DFT results

Compound; System; Method; Remark; Result
zinc-blende CdTe; Ge incorporated on the Cd sublattice (GeCd); r²SCAN+rVV10 with HSE06 band edges; a further charge may be stable; "highest thermodynamically stable charge state 2 e; lower limit of the stable charge states 0.00 e"
hydrogen-terminated silicon (110) with one Si-H bond per top-layer atom; etch step Cl2(g) → Cl (held as an anion, near the surface but with no covalent bond to it) + Cl (on the site's neighbour Si), with the surface's Si-Si parted, and Si-H formed (the first reaction of Cl2 near the Si-Si chain bond of (*Si)(*SiH)2SiH), 1.25 nm² cell; r²SCAN+rVV10; the path was followed in a higher electronic state; shift in the cell's outward dipole moment in the adsorbed-product state, referenced to the surface before the step -1.64 e Å
m-HfO2; F–Zr defect pair (FO–ZrHf), in its lowest form at each charge; DD-r²SCAN; not checked against measurements; "relaxation volume of the defect with charge -1, electron chemical potential at the VBM 6.5 Å³; charge-state -1 relaxation volume, Fermi level pinned to the conduction band edge 5.3 Å³; dΔE_f/dε for (001) in-plane biaxial strain (positive in tension), q = -1, ε_F = 0 at the VBM -107 meV/%; slope of defect formation energy vs. tensile strain, uniaxial stress along [100], charge -1, Fermi level at the valence band edge -104 meV/%"
α-cristobalite SiO2(101) with 4.9 single silanols per nm²; band of the O-H stretch of OH bonded to Si (2 modes per cell) at the reacting site after the step O-HfBr3* + H2O → O-HfBr2(OH)* + HBr (earlier: HfBr4 binds at O-H and loses Br as HBr), 1.6 nm² cell; rev-vdW-DF2; "such values missed their lab check in r2SCAN+rVV10; the product may have lower forms"; intensity-weighted band centre (harmonic) 3652 cm-1